DFT results

Within r²SCAN, the (100) surface plane of AsC₂Sc₄ [Cmcm, #63] (AsC2Sc4 termination above AsC2Sc4) is found to have a mean in-plane tensile surface stress of 0.3 N/m. Within r2SCAN with HSE06 band edges, an Al dopant on a Ti site (Al_{Ti}) in ordered Zr₀.₅Ti₀.₅O₂ [P2/c, #13] is found to have a (+/0) defect level above the top of the valence band of 0.87 eV, a (+/0) defect level below the bottom of the conduction band of 3.87 eV, a (0/-) defect level above the top of the valence band of 1.00 eV and a (0/-) defect level below the bottom of the conduction band of 3.75 eV. Within r²SCAN, a substitutionally disordered alloy of Ti₀.₅V₀.₅B₂ [P6/mmm, #191] is found to have a ⟨d_NN(V–B)⟩ of 2.32 Å and a ⟨d_NN(Ti–B)⟩ of 2.34 Å. The (100) surface of BaSb2F8 [C2/m] (ending in F over Sb) was studied in r2SCAN+rVV10, where its calculated E_g,surf equals 4.63 eV. AsP₃ [Pm, #6] was studied in r2SCAN+rVV10, where its exfoliation energy (E_exf) equals 22.8 meV/Å^2, its exfoliation energy E_exf equals 88 meV/atom, its exfoliation energy from a more stable stacking equals 25.7 meV/Å^2, its vacuum level difference between the two sides of the monolayer equals 0.30 eV and its monolayer thickness excluding van der Waals radii equals 2.22 Å. Al₂CuO₁₂Se₄ [P2₁/c, #14] was studied in HSE, where its calculated electronic band gap of a single layer equals 4.25 eV. Within r2SCAN+rVV10 with HSE06 band edges, a F dopant on a S site (F_{S}) in ordered WSe₀.₅S₁.₅ [Pm, #6] (Wyckoff site 1b, x = -0.0, y = 0.5, z = 0.75) is found to have a ZPL position for hole capture by a center of charge 0 of 0.80 eV, a reorganisation energy λ for hole capture by a centre of charge 0 of 0.42 eV, an average phonon energy for hole capture in charge state 0 of 21 meV, a HR factor S, lower limit (h⁺ capture, charge state 0) of 19.7, a classical activation energy for non-radiative capture of a hole by the defect with charge 0 of 0.09 eV and an E_em (radiative h⁺ capture, initial charge 0) of 0.38 eV. A Tl vacancy defect (v_{Tl}) in LiMo₄Nd₂O₁₆Tl [C2/c, #15] was studied in r2SCAN with HSE06 band edges (remark: further charges may be stable; 4f levels left out), where its (0/-) defect level above the top of the valence band equals 0.90 eV and its (0/-) defect level below the bottom of the conduction band equals 2.92 eV. The (110) surface plane of CdNi₄Tm [F4̄3m, #216] (a half-occupied layer of Ni termination above TmNi₂Cd) was studied in r²SCAN, where its mean in-plane tensile surface stress equals 1.7 N/m. Within HSE, the (100) surface plane of BaC₂Ca₂F₂O₆ [Cmcm, #63] (BaF₂ termination above CaO, from the bulk band edges) is found to have an E_vac − E_VBM of 6.42 eV. Within r2SCAN with HSE06 band edges, a P self-interstitial (Pᵢ) in chalcopyrite In₀.₅Ga₀.₅P is found to have a number of unpaired spins in charge state +1 of 0.00, a number of unpaired spins in charge state 0 of 1 and a number of unpaired spins in charge state -1 of 0.00. Within r2SCAN+rVV10 on a learned potential's paths, Te diffusion via vacancies in PbSnTe₂ [P4/mmm, #123] (ion charge: -2, path: the easiest) is found to have a migration energy of 1.09 eV. Within DD-RSH-CAM, a H interstitial defect (Hᵢ) in α-NaFeO2-type HfN₂Sr is found to have a (+/0) defect level above the top of the valence band of 1.27 eV and a (+/0) defect level below the bottom of the conduction band of 0.00 eV. Within HSE, V on Bi's site in BaBi2B4O10 [P21/c] (site 4e at 0.27 0.65 0.63) is found to have a (2+/+) defect level above the top of the valence band of 1.57 eV, a (2+/+) defect level below the bottom of the conduction band of 3.13 eV, a (+/0) defect level above the top of the valence band of 1.69 eV, a (+/0) defect level below the bottom of the conduction band of 3.01 eV, a (0/-) defect level above the top of the valence band of 3.15 eV and a (0/-) defect level below the bottom of the conduction band of 1.55 eV. Within r2SCAN with HSE06 band edges, a Sm dopant on a K site (Sm_{K}) in H₄K₂Mg [I4/mmm, #139] is found to have a ZPL position for hole capture by a center of charge +1 of 3.50 eV, a reorganisation energy λ for hole capture by a centre of charge +1 of 1.29 eV, an average phonon energy for hole capture in charge state +1 of 70 meV, a HR factor S, lower limit (h⁺ capture, charge state +1) of 18.5, a classical activation energy for non-radiative capture of a hole by the defect with charge +1 of 0.96 eV and an E_em (radiative h⁺ capture, initial charge +1) of 2.22 eV. The (100) surface plane of BiCuO₃ [Pnma, #62] (Bi termination above 2 O, from the bulk band edges) was studied in HSE, where its E_vac − E_VBM equals 4.56 eV.